| crystal | symmetry | case | functional | remark | result |
|---|---|---|---|---|---|
| decomposition of adsorbed Co(cyclo[CCHCHCHCH]) to an adsorbed cobalt atom and adsorbed cyclo[CCHCHCHCH] on the CoAl(110) surface terminated by both aluminum and cobalt | - | - | optB88-vdW//rev-vdW-DF2 | this method puts whole depositions too far uphill; the program warned about an electronic state | reaction energy relative to isolated adsorbed species, without coadsorbate interactions 0.52 eV |
| the gas-phase ligand exchange Al(CH3CH(CH3)O)(CH3)2 + SiH3N(CH3)2 → Al(CH3CH(CH3)O)(N(CH3)2)(CH3) + SiH3CH3 | - | - | r²SCAN-D4//ωB97X-D3(BJ) | not checked against measurements | enthalpy barrier at 298 K with respect to the free reactants on the singlet potential energy surface 2.7 kJ mol⁻¹ |
| RhH(PF3)4* → RhH(PF3)3* + PF3* over the Si-terminated (011) facet of RhSi (MnP-type structure, b < a < c) | - | - | RPBE//rev-vdW-DF2 | this method puts whole depositions too far uphill | reaction energy relative to isolated adsorbed species, without coadsorbate interactions -1.55 eV |
| the Si vacancy on Rh-terminated Pnma Rh2Si(100) | - | ideal cut, lowest-energy termination | r²SCAN + transition-state theory with r²SCAN vibrations | this method missed its lab check on pure metals' adatoms | base-10 logarithm of the defect diffusion coefficient (cm²/s) parallel to [010] at 300 °C -15.9; log10 of the surface diffusion coefficient for mass transport times layer thickness, δD_s in cm³/s, at 100 °C along [010] for the stoichiometric crystal -40.4; log10 of the surface diffusion coefficient for mass transport times layer thickness, δD_s in cm³/s, at 300 °C along [010] for the stoichiometric crystal -30.0; log10 of the surface diffusion coefficient for mass transport times layer thickness, δD_s in cm³/s, at 400 °C along [010] for the stoichiometric crystal -27.1 |
| aqueous cleavage of the Si-O bond of Si(CH3)3-OSi(OH)3 (a cluster model of a silylated oxide or low-k film) by water (helped by H2SO4) | - | 3 further explicit waters, etchant at 1 mol/L, its parts already together, direct path with no adduct | ωB97M-V/C-PCM//B3LYP-D4 | this method missed its lab check | Gibbs free energy of association of the separated reactants into the reactant complex at 25 °C 8.5 kJ mol⁻¹; Gibbs energy of the transition state relative to the separated reactants (Si-O forms, Si-O breaks and H transfer, 25 °C) 78.1 kJ/mol; relative free energy of the product complex (PC) at 25 °C, with the sum of the isolated reactants set to zero 33.4 kJ mol⁻¹ |
| α-cristobalite SiO2(101) surface with 4.9 single silanol groups per nm² | - | band of the antisymmetric N-C stretch of CH3 bonded to N (mixed with the rock of CH3 bonded to N; the higher in wavenumber of 2 such; one mode per cell) at the reacting site after the step O-H* + HfCp(NMe2)3 → O-Hf(C5H5)(NMe2)2* + HNMe2, 1.6 nm² cell | PBEsol | such values missed their lab check in r2SCAN+rVV10; the product may have lower forms | harmonic frequency ω 1171 cm-1 |
| underdense amorphous InGaZnO4 of density 5.53 g/cm³ | - | In atom (neighbours O at 2.08, 2.15, 2.17, 2.22, 2.31 and 2.32 Å; nearest metal Zn at 3.23 Å; 2.85 Å from the defect) at interstitial H (charge +1; as a hydroxyl; nearest metals Zn at 2.6 Å, In at 2.7 Å, In at 2.8 Å, Ga at 3.2 Å and Ga at 3.2 Å) | LAK ΔSCF on r²SCAN geometries | not checked against measurements; a learned potential made the glass; includes a lasting rearrangement of the glass; without the cell's charged background, about 0.2 eV higher per unit of positive charge | In 3d chemical shift in binding energy, referenced to the average of all In sites in the defect-free film 0.09 eV |
| m-phase HfO2 (P21/c), Sc dopant at 6.25% of cation sites, O vacancies at 1.56% (charge-compensating) and 1.56% (uncompensated) of O sites | - | stress-free, one quasi-random Hf30Sc2O62 cell | r²SCAN+rVV10 | not checked against measurements | average low-frequency dielectric constant at constant strain 17.2; average high-frequency dielectric constant ε∞ 4.73; minimum principal static dielectric constant (clamped, constant strain) 14.4; intermediate principal static dielectric constant (strain-clamped) 17.9; maximum principal static dielectric constant, strain-clamped 19.3 |
| CH2CCH surface species on NiSi(010) with Ni and Si in the outermost layer (axis lengths b < a < c) | - | - | RPBE//rev-vdW-DF2 | the same calculation in rev-vdW-DF2 missed its lab check | formation energy with CH4(g) and H2(g) as reference states 3.56 eV |
| the aqueous half-reaction [Co(SO4)(H2O)5]⁺ + e⁻ ⇌ [Co(SO4)(H2O)5] | - | ligand, in any protonation state: sulfate | PBE0-D3(BJ)/SMD//B3LYP-D4 with 12 explicit outer waters | the method's mean absolute error on like measurements is 0.19 V | standard reduction potential on the SHE scale 1.92 V |
| Ti2AlC | P6_3/mmc | Ag at an interstitial site | RPBE on r²SCAN geometries | not checked against measurements | Ag defect formation energy (reference: elemental bulk Ag) 1.27 eV |
| Al(CH3)3 adsorbed on θ-CuAl2(001) with Al termination | - | - | r²SCAN+rVV10//rev-vdW-DF2 | the same calculation in rev-vdW-DF2 missed its lab check on binding energies | free energy of adsorption with harmonic vibrational contributions at 200 °C and 10 Pa 0.17 eV; free energy of adsorption with harmonic vibrational contributions at 300 °C and 10 Pa 0.43 eV; free energy of adsorption with harmonic vibrational contributions at 400 °C and 10 Pa 0.69 eV |
| diamond cubic Si | - | Cu at an interstitial site, charge +1, no free-carrier scattering | HSE06 (partly with r²SCAN force constants) + T-matrix and Boltzmann transport | the same calculation in r2SCAN missed its lab check on dopants that give free carriers | defect concentration at which κ_latt(300 K) is 10% below its defect-free value 4.2e+18 cm⁻³; defect concentration at which κ_latt(300 K) is 50% below its defect-free value 9.7e+19 cm⁻³ |
| the gas-phase reaction Sb(OMe)3 → Sb(OMe)2 + OMe | - | - | a collision-limit estimate on ωB97M-V//PBE0-D3(BJ) | not checked against measurements | log₁₀ of the upper-bound high-pressure-limit rate coefficient in s⁻¹ at 200 °C -15.7; log₁₀ of the upper-bound high-pressure-limit rate coefficient in s⁻¹ at 300 °C -9.7; log₁₀ of the upper-bound high-pressure-limit rate coefficient in s⁻¹ at 400 °C -5.5 |
| amorphous multicomponent oxide with In, Ga and Zn cations in a mole ratio of 3:2:1 | - | O atom (bonded to 2 In and 1 Ga; to 2 In, 1 Ga and 1 Zn without the defect; 2.68 Å from the defect) at an O vacancy (charge +2; the missing O was bonded to 2 In and 1 Zn; nearest metals In at 2.3 Å, In at 2.6 Å, Zn at 2.8 Å, Ga at 2.9 Å and Ga at 3.4 Å) | HSE06 on r²SCAN geometries | such values missed their lab check; a learned potential made the glass; the sign means little, as η is near 1 | C_Q (e²qQ/h) of ¹⁷O -4.10 MHz |
| silicon-doped SnO2 (space group P42/mnm) with 4.17% of the tin substituted (1.1×10²¹ dopant atoms/cm³) | - | periodic array of neutral dopants, at the undoped r2SCAN lattice, no spin-orbit coupling | LAK on r²SCAN geometries | the same calculation in HSE06 missed its lab check | calculated change in the gap between the host-like VBM and CBM on doping -0.219 eV |
| TiO2 (rutile phase, 16-f.u. supercell, 1 Ti replaced with Te) | - | stress-free, space group Cm, the ideal rutile cell's axes a ≤ b | PBEsol | the same calculation in r2SCAN+rVV10 missed its lab check; functionals disagree on how polar it is; the cell is polar, so this may be a frozen ferroelectric's response; undoped rutile TiO2 comes out much too soft | soft-mode frequency along the a axis 23 cm-1; soft TO mode frequency for E ∥ b 23 cm-1; frequency of the c-polarised soft phonon 46 cm-1; soft-mode fraction of the ionic dielectric constant along a 0.19; fraction of the b-axis ionic permittivity due to the soft mode 0.19; soft-mode share of the c-axis lattice permittivity 0.37 |
| 4H-SiC | P6_3mc | substitutional Al impurity at the Si site, 4H polytype, hexagonal (h) Si site, charge -1, no free-carrier scattering, 1e20 defects/cm³ | HSE06 (partly with r²SCAN force constants) + T-matrix and Boltzmann transport | the same calculation in r2SCAN missed its lab check on dopants that give free carriers | average mass-only phonon-defect scattering rate at 2 THz 0.00011 ns⁻¹; average mass-only phonon-defect scattering rate at 3 THz 0.00059 ns⁻¹; average mass-only phonon-defect scattering rate at 4 THz 0.0020 ns⁻¹; average mass-only phonon-defect scattering rate at 6 THz 0.013 ns⁻¹; average mass-only phonon-defect scattering rate at 8 THz 0.075 ns⁻¹; average mass-only phonon-defect scattering rate at 12 THz 0.39 ns⁻¹ |
| gas-phase reaction SiF3(OH) → SiF3 + OH | - | - | ωB97M(2)//PBE0-D3(BJ) | not checked against measurements | ΔH_diss(298 K) of the bond 578.3 kJ mol⁻¹ |
| gaseous TeCl(NEtMe) | - | - | PBE0-D3(BJ) | - | central-atom-to-ligand Te-Cl distance 2.388 Å; central-atom-to-ligand Te-N distance 1.961 Å; intrinsic atomic orbital charge on the central Te 0.58 e; q(Te) of the central atom from Bader analysis 0.89 e |
| ion-pair production in the gas phase (e + S2Cl2 → SSCl⁺ + Cl⁻ + e) | - | parent molecule: disulfur dichloride | B2GP-PLYP-D3(BJ)//ωB97X-D3(BJ) | not checked against measurements | thermodynamic threshold energy at 0 K 7.61 eV |
| chlorine at the Σ7 (321)[-111] symmetric tilt grain boundary in body-centered cubic molybdenum | - | one solute atom per 0.93 nm² | r2SCAN | only its sign was checked against measurements | ΔW_sep per solute atom (Rice-Wang), solute at the most stable site of either fracture surface, negative for embrittlement -4.46 eV; W_sep(segregated) − W_sep(clean), solute at the lowest-energy site on either fracture surface -0.77 J/m^2 |
| amorphous ternary oxide containing indium and gallium in a mole ratio of 1 to 1 | - | O atom (neighbours Ga at 1.99 Å (which has 4 O), In at 2.06 Å (5 O), In at 2.18 Å (6 O), In at 2.22 Å (7 O); 2.48 Å from the defect) at interstitial H (charge -1; as H on metal; nearest metals Ga at 1.7 Å, In at 2.0 Å, In at 2.7 Å, Ga at 3.0 Å and In at 3.6 Å) | HSE06 on r²SCAN geometries | such values missed their lab check; a learned potential made the glass; usually not the lowest form at this charge | C_Q (e²qQ/h) of ¹⁷O -2.47 MHz; EFG tensor asymmetry 0.78 |
| monoclinic HfO2 | P2_1/c | substitutional C impurity at the O site, on the O site with 3 Hf neighbours at a mean 2.08 Å, net spin 0 μB at charge +4 and 1 μB at charge +3, in a metastable form at charge +4 | r²SCAN + one-dimensional multiphonon theory with HSE06 coupling | it has rearranged away from the named sites; other routes probably dominate; such values missed their lab check badly, and real capture can be far faster | electron-capture cross section of the +4 charge state at 300 K, direct multiphonon process 1.2e-19 cm² |
| Ta-for-Zr substitution in a freestanding 1T-phase ZrSe2 monolayer | - | - | HSE06 | not checked against measurements | formation energy when neutral (from bcc Ta and hcp Zr) 2.37 eV |
| CH3NCH(ads) → CH3NC(ads) + H(ads) on IrAl(110) with mixed Al/Ir termination | - | - | rev-vdW-DF2 | this method missed its lab check | reaction barrier measured from the adsorbed reactant 1.11 eV |
| F_O in amorphous In-Ga-Zn-O (In:Ga:Zn = 3:1:2) | - | charge +1, as a fluoride ion, with F bonded to Ga at 1.96 Å, Zn at 2.25 Å, In at 2.25 Å, Zn at 2.32 Å | r2SCAN | a learned potential made the glass | highest harmonic vibrational frequency of the defect atoms (host fixed) 383 cm-1; net Bader charge of that fluorine atom -0.80 e |
| adsorbate-free Cu(111) | - | surface Cu atom (bonded to 9 Cu, and to Ru of the adsorbate; 0.2 Å below the adsorbate-free surface's top heavy atom) beside the adsorbed product of the step RuCp2 → Ru(C5H5)* + C5H5*, coverage 1.14 per nm² | PBEsol ΔSCF on r²SCAN+rVV10 geometries | its lab check passed, but had no case like this; the product may have lower forms | binding energy Eb of the copper 2p3/2 level with respect to the Fermi energy after calibration to one experimental line 932.88 eV; ΔBE(Cu 2p3/2) vs. the substrate peak 0.07 eV |
| InP | F-43m | (110) surface, 18.8 Å slab, relaxed in the 1×1 cell, cut between atomic planes 2.09 Å apart, with In and P outermost on both sides | r2SCAN | may be a surface state | binding energy of the highest occupied state relative to the vacuum level 5.39 eV |
| additional N atom in a-W2N | - | in one cell, at the highest saddle of the easiest endless path, with nearby atoms W 1.96, W 2.00, W 2.25, W 2.30, W 2.33 Å away, without zero-point energy | PBEsol on rescaled r²SCAN geometries | not checked against measurements; exchange with the host's own atoms wasn't searched, and may be easier; for H in metallic glasses such barriers are mostly above the measured ones; a learned potential made the glass | Ea for permeation from N2(g) per atom 0.03 eV; activation barrier for diffusion 1.86 eV |
| unsupported slab model of β-Ga2O3(010) built from 10 cation layers of the C2/m crystal | - | indexed on a 12.2 × 3.0 × 5.8 Å cell, with 2 H2O taken up on each face per 69 Å² cell | r²SCAN+rVV10 | not checked against measurements | average bond length of 2-fold coordinated surface O 1.82 Å; average Bader charge of 2-fold coordinated surface O -1.26 e; average bond length of 3-fold coordinated surface O 1.91 Å; average Bader charge of 3-fold coordinated surface O -1.28 e; mean surface M–(μ_1-OH) distance 1.81 Å; avg. OH Bader charge (at the surface, bound to 1 cation) -0.63 e |
| gas-phase dissociative ionization e⁻ + tBu → CMe2⁺ + CH3 + 2 e⁻ | - | parent molecule: tert-butyl radical | CCSD(T)//ωB97X-D3(BJ) | not checked against measurements | thermodynamic threshold energy at 0 K 11.65 eV |